PBEsol gives the band of the bend of NH bonded to Ga and Si (the lower in wavenumber of 2 such; one mode per cell) at the reacting site after the step N-H* + SiMe3(NMe2) → N-SiMe3* + HNMe2 on GaN(10-10) surface with each top-layer Ga capped by one NH2 and each top-layer N by one H (1.0 nm² cell) (remark: not checked against measurements; another conformer than in r2SCAN+rVV10; the product may have lower forms) an IR intensity per cell with the field normal to the surface of 3.6 km/mol.